DFT-LDA predicts that SnSi7 (space group Pmm2) (at 2 GPa) has an average volume per atom of 20.5 Å³ per atom.